Relaxed structures from a DFT study of As on N's site next to Mn on Ga's site in GaN (P63mc)

They can include metastable forms and reference structures, such as a clean host or a free molecule. Learned potentials proposed many of the starting structures, and made any amorphous part.

A periodic cell (AsGa149MnN149, charge +1, net moment 3 μB), relaxed in HSE06:
300
Lattice="15.9242 0 0 -7.9621 13.7908 0 0 0 15.534" pbc="T T T"
Ga -0.002 1.824 0
Ga 3.181 1.837 0.003
Ga 6.37 1.848 -0.001
Ga 12.74 1.836 0.001
Ga -1.617 4.532 0.006
Ga 1.622 4.528 0.009
Ga 4.785 4.594 -0.001
Ga 3.195 7.346 0.009
Ga -3.186 7.355 0.005
Ga -4.846 10.125 0.006
Ga 4.839 10.119 0.005
Ga 7.959 10.116 0.001
Ga -6.383 12.878 0
Ga -3.23 12.932 0.009
Ga -0.003 12.885 0.009
Ga 3.221 12.923 0.005
Ga 6.376 12.875 0
Ga 0.009 7.076 0.064
Ga 1.822 10.247 0.063
Ga -1.83 10.262 0.064
N 11.149 4.597 1.95
N 9.555 7.357 1.95
N -0.002 1.834 1.952
N 3.182 1.837 1.955
N 6.368 1.841 1.951
N 9.556 1.841 1.951
N 12.74 1.837 1.953
N -1.595 4.585 1.957
N 1.596 4.584 1.96
N 4.778 4.595 1.951
N 7.964 4.598 1.951
N 0.002 7.32 1.981
N -3.182 7.357 1.956
N 3.185 7.354 1.959
N 6.372 7.356 1.951
N -4.789 10.117 1.957
N -1.622 10.133 1.981
N 1.619 10.129 1.979
N 4.785 10.115 1.957
N 7.96 10.115 1.953
N -6.375 12.873 1.952
N -3.195 12.881 1.96
N -0.001 12.873 1.959
N 3.19 12.878 1.957
N 6.37 12.872 1.952
Ga 1.59 0.918 2.591
Ga 4.775 0.929 2.595
Ga 7.962 0.929 2.587
Ga 11.148 0.927 2.594
Ga 14.331 0.918 2.591
Ga -0.001 3.668 2.593
Ga 3.192 3.671 2.595
Ga 6.373 3.68 2.588
Ga 9.555 3.68 2.588
Ga 12.733 3.672 2.594
Ga -1.608 6.418 2.609
Ga 1.61 6.417 2.611
Ga 4.785 6.432 2.587
Ga 7.964 6.435 2.588
Ga 11.143 6.434 2.586
Ga -3.208 9.189 2.609
Ga -0.002 9.193 2.556
Ga 3.205 9.187 2.61
Ga 6.376 9.192 2.594
Ga 9.546 9.192 2.594
Ga -4.786 11.957 2.593
Ga -1.6 11.977 2.611
Ga 1.596 11.974 2.61
Ga 4.781 11.955 2.593
Ga 7.96 11.953 2.591
N 1.592 0.919 4.542
N 4.778 0.924 4.544
N 7.962 0.925 4.539
N 11.146 0.921 4.544
N 14.33 0.919 4.542
N -0.001 3.674 4.543
N 3.188 3.676 4.544
N 6.372 3.679 4.54
N 9.555 3.679 4.54
N 12.737 3.676 4.544
N 4.782 6.434 4.539
N 7.963 6.436 4.54
N 11.145 6.435 4.538
N -0.002 9.193 4.52
N 6.37 9.193 4.544
N 9.551 9.193 4.544
N -4.781 11.954 4.543
N 4.777 11.952 4.543
N 7.96 11.952 4.542
N -1.597 6.431 4.553
N 1.597 6.431 4.555
N -3.191 9.193 4.553
N 3.188 9.192 4.554
N -1.594 11.959 4.555
N 1.592 11.956 4.554
Ga -0.001 1.835 5.178
Ga 3.183 1.838 5.179
Ga 6.37 1.843 5.177
Ga 9.554 1.843 5.178
Ga 12.739 1.838 5.179
Ga -1.594 4.588 5.178
Ga 1.594 4.587 5.177
Ga 4.781 4.596 5.177
Ga 7.963 4.598 5.176
Ga 11.145 4.597 5.178
Ga -3.192 7.351 5.178
Ga 0 7.355 5.171
Ga 3.194 7.35 5.178
Ga 6.373 7.354 5.178
Ga 9.553 7.354 5.178
Ga -4.786 10.117 5.178
Ga -1.592 10.114 5.171
Ga 1.589 10.112 5.173
Ga 4.783 10.116 5.179
Ga 7.961 10.114 5.179
Ga -6.374 12.873 5.178
Ga -3.194 12.878 5.177
Ga 0 12.882 5.178
Ga 3.19 12.876 5.179
Ga 6.37 12.872 5.178
N -0.002 1.836 7.129
N 3.183 1.838 7.129
N 6.37 1.841 7.129
N 9.555 1.841 7.13
N 12.739 1.837 7.131
N -1.593 4.59 7.128
N 1.593 4.588 7.126
N 4.779 4.597 7.129
N 7.964 4.598 7.129
N 11.147 4.598 7.13
N -3.189 7.353 7.127
N 0.001 7.354 7.134
N 3.192 7.352 7.126
N 6.372 7.355 7.13
N 9.556 7.356 7.13
N -4.784 10.117 7.128
N -1.593 10.115 7.134
N 1.587 10.11 7.137
N 4.779 10.115 7.13
N 7.96 10.114 7.131
N -6.373 12.872 7.129
N -3.193 12.877 7.126
N 0 12.88 7.126
N 3.187 12.873 7.13
N 6.368 12.871 7.13
Ga -1.602 6.426 7.746
Ga 1.605 6.424 7.742
Ga -3.198 9.191 7.747
Ga 3.193 9.188 7.749
Ga -1.596 11.97 7.742
Ga 1.591 11.963 7.749
Ga 1.591 0.919 7.764
Ga 4.776 0.925 7.762
Ga 7.962 0.928 7.766
Ga 11.146 0.922 7.764
Ga 14.331 0.918 7.764
Ga 0 3.672 7.763
Ga 3.189 3.675 7.762
Ga 6.372 3.68 7.765
Ga 9.555 3.68 7.765
Ga 12.737 3.674 7.764
Ga 4.784 6.432 7.766
Ga 7.964 6.436 7.765
Ga 11.144 6.434 7.767
Ga -0.006 9.191 7.759
Ga 6.371 9.192 7.764
Ga 9.55 9.194 7.764
Ga -4.782 11.956 7.763
Ga 4.778 11.953 7.764
Ga 7.96 11.953 7.764
N 1.591 0.919 9.716
N 4.778 0.929 9.713
N 7.963 0.925 9.719
N 11.145 0.92 9.717
N 14.33 0.917 9.717
N 0.001 3.674 9.716
N 3.193 3.674 9.713
N 6.374 3.681 9.717
N 9.557 3.681 9.718
N 12.737 3.674 9.717
N -1.604 6.421 9.701
N 1.617 6.415 9.692
N 4.782 6.434 9.719
N 7.966 6.437 9.718
N 11.151 6.439 9.722
N -3.204 9.192 9.701
N 3.194 9.185 9.705
N 6.369 9.192 9.718
N 9.55 9.194 9.717
N -4.78 11.956 9.716
N -1.599 11.984 9.692
N 1.589 11.965 9.705
N 4.774 11.95 9.717
N 7.959 11.952 9.717
N -0.014 9.186 9.762
Ga 3.183 1.838 10.349
Ga 12.739 1.836 10.35
Ga -1.595 4.582 10.348
Ga 1.601 4.577 10.348
Ga 0.012 7.282 10.275
Ga -4.792 10.119 10.348
Ga 1.625 10.133 10.278
Ga 4.783 10.114 10.349
Ga 7.959 10.115 10.35
Ga -1.649 10.161 10.275
Ga -3.198 12.889 10.348
Ga 3.188 12.877 10.349
Ga -0.002 1.833 10.352
Ga 6.37 1.845 10.353
Ga 9.556 1.844 10.353
Ga 4.782 4.595 10.353
Ga 7.965 4.599 10.353
Ga 11.148 4.598 10.353
Ga 3.193 7.347 10.35
Ga -3.183 7.356 10.35
Ga 6.375 7.354 10.353
Ga 9.556 7.356 10.353
Ga -6.375 12.873 10.352
Ga -0.004 12.883 10.35
Ga 6.368 12.871 10.352
N 0.055 7.279 12.243
N -1.629 10.199 12.244
N -0.004 1.832 12.304
N 3.18 1.836 12.299
N 6.37 1.844 12.306
N 9.557 1.844 12.306
N 12.739 1.834 12.301
N -1.588 4.59 12.302
N 1.603 4.568 12.3
N 4.781 4.596 12.306
N 7.967 4.601 12.305
N 11.154 4.604 12.307
N 3.188 7.347 12.309
N -3.16 7.37 12.312
N 6.374 7.355 12.306
N 9.564 7.359 12.307
N -4.78 10.122 12.302
N 1.581 10.108 12.258
N 4.765 10.11 12.303
N 7.957 10.115 12.302
N -6.378 12.872 12.304
N -3.204 12.895 12.3
N -0.006 12.879 12.309
N 3.176 12.863 12.303
N 6.362 12.867 12.305
Mn -0.058 9.16 12.399
Ga 1.59 0.918 12.94
Ga 4.771 0.937 12.94
Ga 7.963 0.934 12.946
Ga 11.145 0.922 12.939
Ga 14.329 0.915 12.941
Ga 0.004 3.665 12.942
Ga 3.197 3.664 12.94
Ga 6.377 3.682 12.943
Ga 9.559 3.684 12.943
Ga 12.737 3.67 12.939
Ga 4.79 6.43 12.946
Ga 7.969 6.437 12.943
Ga 11.155 6.441 12.945
Ga 3.19 9.175 12.949
Ga 6.37 9.192 12.939
Ga 9.547 9.196 12.939
Ga -4.786 11.963 12.942
Ga 1.578 11.967 12.949
Ga 4.773 11.95 12.944
Ga 7.956 11.952 12.941
Ga -1.59 6.416 12.951
Ga 1.629 6.388 12.951
Ga -3.201 9.206 12.951
Ga -1.615 12.008 12.951
As -0.012 9.187 14.677
N 1.592 0.919 14.894
N 7.963 0.928 14.898
N 11.153 0.943 14.889
N 14.33 0.917 14.895
N 4.769 0.951 14.891
N 0.002 3.66 14.898
N 3.207 3.656 14.891
N 6.377 3.682 14.895
N 9.555 3.683 14.894
N 12.722 3.657 14.889
N 1.645 6.344 14.9
N -1.631 6.352 14.898
N 4.785 6.433 14.898
N 7.966 6.434 14.894
N 11.15 6.438 14.897
N -3.277 9.203 14.897
N 3.271 9.193 14.897
N 6.393 9.188 14.889
N 9.527 9.19 14.889
N -4.792 11.963 14.898
N -1.645 12.044 14.9
N 1.634 12.028 14.897
N 4.785 11.957 14.898
N 7.959 11.952 14.895
Ga 9.555 1.848 15.532
Ga 7.965 4.599 15.532
Ga 11.145 4.597 15.531
Ga 6.378 7.352 15.532
Ga 9.553 7.354 15.531

A periodic cell (AsGa149MnN149, net moment 4 μB), relaxed in HSE06:
300
Lattice="15.9242 0 0 -7.9621 13.7908 0 0 0 15.534" pbc="T T T"
Ga 3.182 1.838 0.003
Ga 12.741 1.838 0.003
Ga -1.619 4.538 0.004
Ga 1.618 4.538 0.004
Ga 0 7.101 0.049
Ga -3.189 7.353 0
Ga 3.188 7.353 0
Ga -4.842 10.121 0.004
Ga 4.841 10.121 0.004
Ga 7.962 10.116 0.003
Ga -1.813 10.241 0.049
Ga 1.812 10.241 0.049
Ga -3.224 12.924 0.004
Ga -0.001 12.875 0
Ga 3.223 12.924 0.004
N -0.001 1.835 1.952
N 3.182 1.838 1.956
N 6.368 1.84 1.951
N 9.555 1.84 1.951
N 12.741 1.838 1.956
N -1.596 4.585 1.959
N 1.595 4.585 1.959
N 4.777 4.595 1.951
N 7.962 4.597 1.952
N 11.146 4.595 1.951
N 0 7.32 1.978
N -3.185 7.356 1.957
N 3.184 7.356 1.957
N 6.371 7.356 1.951
N 9.552 7.356 1.951
N -4.79 10.117 1.959
N -1.624 10.131 1.978
N 1.623 10.131 1.978
N 4.789 10.117 1.959
N 7.962 10.116 1.956
N -6.374 12.874 1.952
N -3.194 12.881 1.959
N 0 12.871 1.957
N 3.194 12.881 1.959
N 6.373 12.874 1.952
Ga 0 9.194 2.547
Ga 1.591 0.919 2.591
Ga 4.775 0.927 2.593
Ga 7.962 0.924 2.584
Ga 11.148 0.927 2.593
Ga 14.333 0.919 2.591
Ga 0 3.67 2.591
Ga 3.19 3.673 2.593
Ga 6.37 3.678 2.587
Ga 9.553 3.678 2.587
Ga 12.734 3.673 2.593
Ga -1.606 6.421 2.605
Ga 1.606 6.421 2.605
Ga 4.781 6.433 2.584
Ga 7.962 6.434 2.587
Ga 11.142 6.433 2.584
Ga -3.205 9.19 2.605
Ga 3.204 9.19 2.605
Ga 6.376 9.192 2.593
Ga 9.547 9.192 2.593
Ga -4.784 11.956 2.591
Ga -1.599 11.971 2.605
Ga 1.598 11.971 2.605
Ga 4.783 11.956 2.591
Ga 7.962 11.954 2.591
N 1.592 0.919 4.543
N 4.777 0.923 4.543
N 7.962 0.924 4.537
N 11.146 0.923 4.543
N 14.331 0.92 4.543
N 0 3.674 4.542
N 3.187 3.676 4.543
N 6.37 3.678 4.54
N 9.553 3.678 4.54
N 12.736 3.676 4.543
N 4.781 6.434 4.537
N 7.962 6.435 4.54
N 11.143 6.434 4.537
N -0.001 9.194 4.517
N 6.372 9.192 4.543
N 9.551 9.192 4.543
N -4.781 11.954 4.542
N 4.78 11.954 4.542
N 7.962 11.952 4.543
N -1.595 6.433 4.553
N 1.595 6.433 4.553
N -3.189 9.193 4.553
N 3.188 9.193 4.553
N -1.594 11.956 4.553
N 1.593 11.956 4.553
Ga 0 1.837 5.179
Ga 3.184 1.839 5.179
Ga 6.37 1.841 5.177
Ga 9.553 1.841 5.177
Ga 12.739 1.839 5.179
Ga -1.593 4.59 5.177
Ga 1.592 4.59 5.177
Ga 4.779 4.597 5.177
Ga 7.962 4.597 5.177
Ga 11.144 4.597 5.177
Ga -3.193 7.351 5.176
Ga -0.001 7.361 5.175
Ga 3.192 7.351 5.176
Ga 6.371 7.353 5.177
Ga 9.552 7.353 5.177
Ga -4.784 10.117 5.177
Ga -1.588 10.111 5.175
Ga 1.587 10.111 5.175
Ga 4.783 10.117 5.177
Ga 7.962 10.114 5.179
Ga -6.372 12.873 5.179
Ga -3.191 12.876 5.177
Ga 0 12.88 5.176
Ga 3.19 12.876 5.177
Ga 6.371 12.873 5.179
N 0 1.837 7.13
N 3.183 1.838 7.129
N 6.37 1.84 7.129
N 9.554 1.84 7.129
N 12.74 1.838 7.129
N -1.593 4.59 7.125
N 1.592 4.59 7.125
N 4.778 4.597 7.129
N 7.962 4.597 7.129
N 11.145 4.597 7.129
N -3.193 7.351 7.121
N -0.001 7.361 7.14
N 3.192 7.351 7.121
N 6.37 7.354 7.129
N 9.553 7.354 7.129
N -4.784 10.117 7.125
N -1.588 10.11 7.14
N 1.587 10.11 7.14
N 4.783 10.117 7.125
N 7.962 10.114 7.129
N -6.371 12.872 7.13
N -3.192 12.875 7.125
N -0.001 12.88 7.121
N 3.191 12.875 7.125
N 6.371 12.872 7.13
Ga -1.604 6.428 7.747
Ga 1.603 6.428 7.747
Ga -3.198 9.189 7.747
Ga 3.197 9.189 7.747
Ga -1.594 11.965 7.747
Ga 1.593 11.966 7.747
Ga 1.592 0.919 7.766
Ga 4.776 0.922 7.764
Ga 7.962 0.924 7.768
Ga 11.147 0.923 7.764
Ga 14.332 0.919 7.766
Ga 0 3.675 7.766
Ga 3.187 3.676 7.764
Ga 6.37 3.678 7.766
Ga 9.553 3.678 7.766
Ga 12.737 3.676 7.764
Ga 4.781 6.433 7.768
Ga 7.962 6.435 7.766
Ga 11.142 6.434 7.768
Ga -0.001 9.194 7.794
Ga 6.372 9.193 7.764
Ga 9.551 9.193 7.764
Ga -4.78 11.953 7.766
Ga 4.779 11.954 7.766
Ga 7.962 11.953 7.766
N 1.592 0.919 9.717
N 4.776 0.927 9.714
N 7.962 0.923 9.72
N 11.147 0.927 9.714
N 14.332 0.919 9.717
N 0 3.676 9.716
N 3.19 3.674 9.714
N 6.37 3.678 9.718
N 9.553 3.678 9.718
N 12.733 3.674 9.714
N -1.617 6.416 9.691
N 1.615 6.416 9.691
N 4.78 6.434 9.719
N 7.962 6.434 9.718
N 11.143 6.434 9.719
N -3.214 9.183 9.691
N 3.213 9.183 9.691
N 6.376 9.191 9.714
N 9.548 9.191 9.714
N -4.779 11.953 9.716
N -1.598 11.982 9.691
N 1.597 11.982 9.691
N 4.778 11.953 9.716
N 7.962 11.952 9.717
N -0.001 9.194 9.809
Ga -0.001 7.266 10.304
Ga -1.67 10.158 10.304
Ga 1.669 10.158 10.304
Ga 0 1.837 10.354
Ga 3.184 1.839 10.352
Ga 6.369 1.841 10.355
Ga 9.554 1.841 10.355
Ga 12.739 1.839 10.352
Ga -1.6 4.583 10.355
Ga 1.599 4.583 10.355
Ga 4.779 4.596 10.355
Ga 7.962 4.597 10.354
Ga 11.145 4.596 10.355
Ga -3.188 7.353 10.354
Ga 3.187 7.353 10.354
Ga 6.371 7.354 10.355
Ga 9.552 7.354 10.355
Ga -4.793 10.114 10.355
Ga 4.792 10.114 10.355
Ga 7.962 10.114 10.352
Ga -6.372 12.872 10.354
Ga -3.194 12.885 10.355
Ga -0.001 12.875 10.354
Ga 3.193 12.885 10.355
Ga 6.371 12.872 10.355
N -0.001 7.202 12.233
N -1.726 10.19 12.233
N 1.725 10.19 12.233
N 0 1.834 12.306
N 3.182 1.837 12.302
N 6.37 1.841 12.308
N 9.553 1.841 12.308
N 12.741 1.837 12.302
N -1.605 4.568 12.303
N 1.604 4.568 12.303
N 4.779 4.597 12.308
N 7.962 4.597 12.306
N 11.144 4.597 12.308
N -3.183 7.356 12.31
N 3.182 7.356 12.31
N 6.371 7.353 12.308
N 9.552 7.353 12.308
Mn 0 9.194 12.338
N -4.809 10.117 12.303
N 4.808 10.117 12.303
N 7.962 10.116 12.302
N -6.375 12.874 12.306
N -3.204 12.897 12.303
N -0.001 12.869 12.31
N 3.203 12.896 12.303
N 6.374 12.874 12.306
Ga 1.592 0.92 12.94
Ga 4.772 0.931 12.941
Ga 7.962 0.919 12.944
Ga 11.151 0.931 12.941
Ga 14.331 0.919 12.94
Ga 0 3.672 12.939
Ga 3.191 3.668 12.941
Ga 6.371 3.679 12.943
Ga 9.552 3.679 12.943
Ga 12.732 3.668 12.941
Ga -1.596 6.41 12.94
Ga 1.595 6.41 12.94
Ga 4.776 6.436 12.944
Ga 7.962 6.433 12.943
Ga 11.147 6.436 12.944
Ga -3.209 9.204 12.94
Ga 3.208 9.204 12.94
Ga 6.381 9.193 12.941
Ga 9.542 9.193 12.941
Ga -4.783 11.955 12.939
Ga -1.613 11.968 12.941
Ga 1.612 11.968 12.94
Ga 4.782 11.955 12.939
Ga 7.962 11.952 12.94
As -0.001 9.194 14.645
N 1.592 0.92 14.896
N 4.768 0.948 14.894
N 7.962 0.926 14.898
N 11.155 0.948 14.894
N 14.331 0.92 14.896
N 0 3.662 14.898
N 3.205 3.656 14.894
N 6.373 3.68 14.896
N 9.55 3.68 14.896
N 12.718 3.656 14.894
N -1.641 6.349 14.899
N 1.64 6.349 14.899
N 4.782 6.433 14.899
N 7.962 6.431 14.896
N 11.141 6.433 14.899
N -3.284 9.196 14.899
N 3.283 9.196 14.899
N 6.398 9.187 14.894
N 9.525 9.187 14.894
N -4.792 11.96 14.898
N -1.644 12.037 14.899
N 1.643 12.037 14.899
N 4.791 11.96 14.898
N 7.962 11.952 14.896
Ga 0 1.828 15.532
Ga 6.37 1.844 15.531
Ga 9.553 1.844 15.531
Ga 4.782 4.595 15.531
Ga 7.962 4.597 15.532
Ga 11.142 4.595 15.531
Ga 6.373 7.352 15.531
Ga 9.55 7.352 15.531
Ga -6.379 12.877 15.532
Ga 6.378 12.877 15.532

A periodic cell (AsGa149MnN149, charge -1, net moment 5 μB), relaxed in HSE06:
300
Lattice="15.9242 0 0 -7.9621 13.7908 0 0 0 15.534" pbc="T T T"
Ga 3.182 1.838 0.003
Ga 12.741 1.838 0.003
Ga -1.617 4.543 0.001
Ga 1.617 4.543 0.001
Ga -4.837 10.119 0.001
Ga 4.836 10.119 0.001
Ga 7.962 10.116 0.003
Ga -3.22 12.92 0.001
Ga 3.219 12.92 0.001
Ga 0 7.116 0.082
Ga -1.8 10.233 0.082
Ga 1.799 10.233 0.082
N 0 1.834 1.953
N 3.181 1.837 1.957
N 6.368 1.841 1.952
N 9.556 1.841 1.952
N 12.742 1.837 1.957
N -1.598 4.579 1.959
N 1.598 4.579 1.959
N 4.778 4.595 1.952
N 7.962 4.597 1.954
N 11.145 4.595 1.952
N 0 7.296 2.021
N -3.186 7.355 1.958
N 3.185 7.355 1.958
N 6.372 7.355 1.952
N 9.551 7.355 1.952
N -4.796 10.117 1.959
N -1.644 10.143 2.021
N 1.643 10.143 2.021
N 4.795 10.117 1.959
N 7.962 10.117 1.957
N -6.375 12.874 1.953
N -3.198 12.885 1.959
N 0 12.872 1.958
N 3.197 12.885 1.959
N 6.374 12.874 1.953
Ga 0 9.194 2.522
Ga 1.591 0.919 2.591
Ga 4.774 0.927 2.593
Ga 7.962 0.923 2.582
Ga 11.149 0.927 2.593
Ga 14.333 0.919 2.591
Ga 0 3.671 2.59
Ga 3.19 3.672 2.593
Ga 6.37 3.678 2.588
Ga 9.553 3.678 2.588
Ga 12.734 3.672 2.593
Ga -1.611 6.415 2.613
Ga 1.61 6.415 2.613
Ga 4.78 6.434 2.582
Ga 7.962 6.435 2.588
Ga 11.143 6.434 2.582
Ga -3.212 9.189 2.613
Ga 3.211 9.189 2.613
Ga 6.377 9.192 2.593
Ga 9.546 9.192 2.593
Ga -4.783 11.955 2.59
Ga -1.602 11.978 2.613
Ga 1.601 11.978 2.613
Ga 4.783 11.955 2.59
Ga 7.962 11.954 2.591
N 1.592 0.919 4.544
N 4.777 0.925 4.544
N 7.962 0.928 4.536
N 11.147 0.925 4.544
N 14.332 0.919 4.544
N 0 3.673 4.541
N 3.189 3.675 4.544
N 6.371 3.678 4.541
N 9.553 3.678 4.541
N 12.735 3.675 4.544
N 4.784 6.432 4.536
N 7.962 6.434 4.541
N 11.139 6.432 4.536
N 0 9.194 4.508
N 6.374 9.192 4.544
N 9.549 9.192 4.544
N -4.782 11.954 4.541
N 4.781 11.954 4.541
N 7.962 11.952 4.544
N -1.603 6.427 4.558
N 1.602 6.427 4.558
N -3.198 9.189 4.558
N 3.198 9.189 4.558
N -1.596 11.966 4.558
N 1.595 11.966 4.558
Ga 0 1.837 5.181
Ga 3.184 1.839 5.181
Ga 6.37 1.841 5.178
Ga 9.553 1.841 5.178
Ga 12.739 1.839 5.181
Ga -1.594 4.588 5.179
Ga 1.593 4.588 5.179
Ga 4.779 4.597 5.178
Ga 7.962 4.597 5.178
Ga 11.144 4.597 5.178
Ga -3.196 7.349 5.177
Ga 3.195 7.349 5.177
Ga 0 7.36 5.158
Ga 6.371 7.353 5.178
Ga 9.552 7.353 5.178
Ga -4.786 10.117 5.179
Ga -1.589 10.111 5.158
Ga 1.588 10.111 5.158
Ga 4.785 10.117 5.179
Ga 7.962 10.114 5.181
Ga -6.372 12.872 5.181
Ga -3.193 12.877 5.179
Ga 0 12.884 5.177
Ga 3.192 12.877 5.179
Ga 6.371 12.872 5.181
N 0 1.837 7.131
N 3.184 1.838 7.131
N 6.369 1.841 7.13
N 9.554 1.841 7.13
N 12.74 1.838 7.131
N -1.593 4.585 7.124
N 1.593 4.585 7.124
N 4.778 4.596 7.13
N 7.962 4.597 7.131
N 11.145 4.596 7.13
N -3.196 7.349 7.117
N 3.195 7.349 7.117
N 0 7.353 7.115
N 6.371 7.354 7.13
N 9.553 7.354 7.13
N -4.788 10.119 7.124
N -1.595 10.114 7.115
N 1.594 10.114 7.115
N 4.787 10.119 7.124
N 7.962 10.114 7.131
N -6.372 12.873 7.131
N -3.195 12.878 7.124
N 0 12.884 7.117
N 3.194 12.878 7.124
N 6.371 12.873 7.131
Ga -1.602 6.43 7.739
Ga 1.601 6.43 7.739
Ga -3.195 9.189 7.739
Ga 3.194 9.189 7.739
Ga -1.594 11.963 7.739
Ga 1.593 11.963 7.739
Ga 1.592 0.919 7.769
Ga 4.776 0.921 7.768
Ga 7.962 0.923 7.771
Ga 11.147 0.921 7.768
Ga 14.332 0.919 7.769
Ga 0 3.676 7.769
Ga 3.186 3.676 7.768
Ga 6.369 3.678 7.769
Ga 9.554 3.678 7.769
Ga 12.738 3.676 7.768
Ga 4.779 6.434 7.771
Ga 7.962 6.436 7.769
Ga 11.144 6.434 7.771
Ga 0 9.194 7.757
Ga 6.371 9.193 7.768
Ga 9.552 9.193 7.768
Ga -4.779 11.953 7.769
Ga 4.778 11.953 7.769
Ga 7.962 11.952 7.769
N 1.592 0.919 9.719
N 4.776 0.926 9.716
N 7.962 0.924 9.721
N 11.147 0.926 9.716
N 14.332 0.919 9.719
N 0 3.677 9.718
N 3.189 3.674 9.716
N 6.37 3.678 9.72
N 9.553 3.678 9.72
N 12.734 3.674 9.716
N -1.619 6.417 9.676
N 1.618 6.417 9.676
N 4.781 6.433 9.721
N 7.962 6.435 9.72
N 11.142 6.433 9.721
N -3.215 9.18 9.676
N -0.001 9.194 9.715
N 3.214 9.18 9.676
N 6.375 9.191 9.716
N 9.548 9.191 9.716
N -4.778 11.952 9.718
N -1.596 11.984 9.676
N 1.595 11.984 9.676
N 4.777 11.952 9.718
N 7.962 11.953 9.719
Ga 0 7.29 10.288
Ga -1.649 10.146 10.288
Ga 1.648 10.146 10.288
Ga 0 1.84 10.357
Ga 3.185 1.839 10.355
Ga 6.369 1.839 10.358
Ga 9.554 1.839 10.358
Ga 12.739 1.839 10.355
Ga -1.598 4.594 10.358
Ga 1.597 4.594 10.357
Ga 4.777 4.597 10.358
Ga 7.962 4.597 10.356
Ga 11.146 4.597 10.358
Ga -3.182 7.357 10.351
Ga 3.182 7.357 10.351
Ga 6.37 7.355 10.358
Ga 9.554 7.355 10.358
Ga -4.783 10.111 10.357
Ga 4.782 10.111 10.358
Ga 7.962 10.113 10.355
Ga -6.37 12.871 10.357
Ga -3.186 12.877 10.358
Ga 0 12.868 10.351
Ga 3.185 12.877 10.357
Ga 6.369 12.871 10.357
N 0 7.153 12.185
N -1.768 10.214 12.185
N 1.767 10.214 12.185
N 0 1.833 12.307
N 3.182 1.838 12.304
N 6.371 1.842 12.31
N 9.552 1.842 12.31
N 12.741 1.838 12.304
N -1.61 4.564 12.305
N 1.609 4.564 12.304
N 4.781 4.597 12.31
N 7.962 4.597 12.308
N 11.143 4.597 12.31
N -3.182 7.357 12.308
N 3.181 7.357 12.308
N 6.371 7.352 12.31
N 9.552 7.352 12.31
N -4.815 10.115 12.304
N 4.814 10.115 12.305
N 7.962 10.116 12.304
N -6.375 12.874 12.307
N -3.205 12.903 12.305
N 0 12.868 12.308
N 3.205 12.903 12.305
N 6.374 12.874 12.307
Mn -0.001 9.194 12.396
Ga 1.593 0.92 12.941
Ga 4.772 0.929 12.942
Ga 7.962 0.911 12.944
Ga 11.151 0.929 12.942
Ga 14.331 0.92 12.941
Ga 0 3.677 12.937
Ga 3.191 3.669 12.942
Ga 6.371 3.679 12.944
Ga 9.552 3.679 12.945
Ga 12.733 3.669 12.942
Ga -1.581 6.419 12.936
Ga 1.58 6.419 12.936
Ga 4.77 6.44 12.944
Ga 7.962 6.433 12.944
Ga 11.153 6.44 12.944
Ga -3.193 9.213 12.936
Ga 3.193 9.213 12.936
Ga 6.38 9.193 12.942
Ga 9.543 9.193 12.942
Ga -1.613 11.95 12.936
Ga 1.612 11.95 12.936
Ga -4.778 11.953 12.937
Ga 4.778 11.952 12.937
Ga 7.962 11.951 12.941
As -0.001 9.194 14.749
N 1.592 0.919 14.897
N 4.768 0.949 14.895
N 7.962 0.923 14.9
N 11.156 0.949 14.896
N 14.332 0.919 14.897
N 0 3.66 14.898
N 3.205 3.655 14.896
N 6.373 3.68 14.898
N 9.55 3.68 14.898
N 12.718 3.655 14.896
N -1.636 6.349 14.9
N 1.635 6.349 14.9
N 4.78 6.434 14.9
N 7.962 6.431 14.898
N 11.143 6.434 14.9
N -3.282 9.2 14.9
N 3.281 9.2 14.9
N 6.399 9.187 14.896
N 9.524 9.187 14.895
N -4.793 11.961 14.898
N -1.647 12.033 14.9
N 1.646 12.033 14.9
N 4.792 11.961 14.898
N 7.962 11.952 14.897
Ga 0 1.83 15.531
Ga 6.371 1.842 15.53
Ga 9.553 1.842 15.53
Ga 4.78 4.597 15.53
Ga 7.962 4.597 15.532
Ga 11.143 4.597 15.53
Ga -3.178 7.359 15.529
Ga 3.177 7.359 15.529
Ga 6.371 7.352 15.53
Ga 9.552 7.352 15.53
Ga -6.378 12.876 15.531
Ga 0 12.863 15.529
Ga 6.377 12.876 15.532
